Pd3Au3Ag (P6_3/m) by r2SCAN+SOC (remark: doubtful: the average over energy may be far from the value at the Fermi level itself, and can even change the other way) → density of states N(E) averaged over approximately EF ± 0.4 eV 0.623 states/eV per atom
L12 Pt3Sn (Pm-3m), substitutional Cu on the Sn site, Cu doping level: 12.5% by SCAN+rVV10 → density of states N(E) averaged over approximately EF ± 0.4 eV 0.464 states/eV per atom
ordered Ga0.875Al0.125P (R3m), neutral vacancy on the P sublattice (site 1 of 8), supercell of 48 atoms by DFT-LDA (remark: doubtful) → total magnetic moment per cell 0.235 Bohr magnetons, largest atomic spin magnetic moment 0.021 Bohr magnetons
AuBiO2, (001) film, about 12 Å thick (on the ordered crystal's own axes), with As for the outermost Bi by GGA-PBEsol → E_vac − E_CBM 4.42 eV
Nb2WS5Se (Cm), neutral vacancy on the Nb sublattice, supercell of 36 atoms by HSE06+D3(BJ) → density of states N(E) averaged over approximately EF ± 0.4 eV 0.391 states/eV per atom
GaAl4PSb4 (Imm2) by r2SCAN meta-GGA → ΔHf -0.30 eV/atom
HfZr2PtAuNiAl3 (Imm2) by r2SCAN+rVV10 → density of states N(E) averaged over approximately EF ± 0.4 eV 0.495 states/eV per atom, enthalpy of mixing ΔH_mix from the Amm2 end members HfZr2Pt2NiAl3 and HfZr2Au2NiAl3 4.450 meV/atom
Nb2ZnAl3 (P63/mmc), Ni substituting for Zn, 1 in 6 by MS1 (remark: doubtful: it includes the strain energy of another functional's geometry) → substitution energy E_sub -1.53 eV